Computed values

DFT (r2SCAN) gives Cu2SrO3 [#141] an atomic volume of 13.4 A^3/atom.
DFT (r2SCAN) predicts that NiAg3 [P4/nmm] has an atomic volume of 15.6 A^3/atom.
DFT (r2SCAN) predicts that MoZnBa2O6 [#26] has a calculated minimum direct energy gap of 2.10 eV.
r²SCAN+U gives Hf2NiSrO6 [#139] a calculated density of 7.21 g/cm^3 and an E_compound − E_competing phases of 199 meV per atom.
DFT (r2SCAN) gives SnFe2Ge [#164] a calculated density of 6.52 g/cm^3, an E_compound − E_competing phases of 64 meV per atom, a cohesive energy E_c of 4.10 eV per atom and a density of states at the Fermi level of 0.35 per eV per atom.
r²SCAN+U, by a search for non-collinear orders gives TiIn4Fe6MnO18 [#18] a total magnetic moment allowing for noncollinear order of 2.71 μB per formula unit.
DFT (r2SCAN) predicts that Ca3YW6Si8 [P1] has a bulk modulus B of 160 GPa.
r²SCAN+rVV10 predicts that ZnS2 (zinc disulfide) [#194] has a calculated energy gap of 0.24 eV. Measurements on ZnS2 (Pa-3) find a band gap of 2.7 eV.
DFT (r2SCAN) gives AlGe3MoN5 [Pca21] a calculated density of 5.40 g/cm^3, an E_compound − E_competing phases of 43 meV per atom, a cohesive energy E_c of 4.97 eV per atom and a density of states at the Fermi level of 0.06 per eV per atom.
DFT (r2SCAN) predicts that FeWB [#62] has a rigidity modulus of 177 GPa and an elastic modulus (E) of 440 GPa.
DFT (r2SCAN) gives Zn3Hf [#194] a calculated density of 9.94 g/cm^3, an E_compound − E_competing phases of 8 meV per atom, a cohesive energy E_c of 2.93 eV per atom and a density of states at the Fermi level of 0.45 per eV per atom.
r²SCAN+U gives Fe4W2O9 [Cc] (remark: the magnetic order is undecided) a magnetic moment per atom of 0.00 μB per atom.
DFT (r2SCAN) gives MnFeRu4SnSb [P4/mmm] a bulk modulus B of 217 GPa.
r²SCAN+rVV10 gives ScIBr [R3m] (remark: the magnetic order is undecided) a magnetic moment per atom of 0.33 μB per atom.
DFT (r2SCAN) gives YMn3O5 [P3m1] a calculated density of 4.83 g/cm^3 and a cohesive energy E_c of 5.61 eV per atom.
r²SCAN+U+rVV10 gives CoSbO6P [#1] a magnetic moment per atom of 0.00 μB per atom.
r²SCAN+rVV10 predicts that Hg3MgO4 [#12] has a calculated energy gap of 1.80 eV.
DFT (r2SCAN) gives Li4Pm2TlAl [R-3m] (remark: 4f moments left out) a magnetic moment per atom of 0.00 μB per atom.
DFT (r2SCAN) predicts that HfN (hafnium mononitride) [#194] has a rigidity modulus of 190 GPa and an elastic modulus (E) of 464 GPa. In the lab, HfN (cubic, Fm-3m) shows a shear modulus of 202 GPa. In the lab, HfN (rock salt, Fm-3m) shows a Young's modulus of 498 GPa (orientation average from single-crystal elastic constants).
DFT (r2SCAN) predicts that the (100) surface plane of VN (vanadium mononitride) [#139] (remark: perhaps lowered by a distortion) has a surface energy per unit area of 1.89 J/m2.
r²SCAN+rVV10 predicts that Ti4CO2 [Cmmm] has a magnetic moment per atom of 0.00 μB per atom.
DFT (r2SCAN) predicts that the (101) surface of L10 CrPt [P4/mmm] has a surface energy per unit area of 2.07 J/m2.
r²SCAN+U gives Ta2Ru2Cu3O12 [#201] a calculated energy gap of 0.00 eV.
r²SCAN+rVV10 predicts that Cu2Te [P21/c] has a formation enthalpy of -0.05 eV per atom. In experiments on Cu2Te (phase not stated), the formation enthalpy is -41.8 kJ/mol (298.15 K).
DFT (r2SCAN) predicts that CuZrS2 [P3m1] has a formation enthalpy of -1.19 eV per atom.
DFT (r2SCAN) gives RhMn2Ti [#123] (remark: the magnetic order is undecided) a largest local moment of 3.89 μB, a μ_0M_s of 0.44 T, an unsigned degree of spin polarisation at E_F of 38 % and an energy advantage of parallel spin alignment over the best alternative arrangement of -168 meV per magnetic atom.
MS2 predicts that MoNb2HfS2 [#99] has a magnetic moment per atom of 0.00 μB per atom.
r²SCAN+U predicts that KFe2HSe4O12 [#3] has a rigidity modulus of 26 GPa and an elastic modulus (E) of 65 GPa.
r²SCAN+rVV10 predicts that CoBTe3 [#148] has a formation enthalpy of -0.03 eV per atom.
r²SCAN+DMFT at 600 K, paramagnetic predicts that NiSnO3 (nickel stannate) [#148] (double counting: following, bands: r2scan, kelvin: 600) has a paramagnetic DFT+DMFT gap of 3.4 eV, a max. long-lived local moment m_z (DMFT, PM phase) of 1.89 μB and a largest instantaneous local magnetic moment along one axis from DMFT of 1.92 μB.
DFT (r2SCAN) predicts that TaCoB2 [Cmcm] has a formation enthalpy of -0.60 eV per atom.
DFT (r2SCAN) predicts that RuCa3 [#65] has an atomic volume of 33.4 A^3/atom.